Ca3Al2Si3O12 garnet / r2SCAN+U ΔSCF, scaled to measurement / predicted lowest 4f → 5d excitation energy of Eu²⁺: 1.92 eV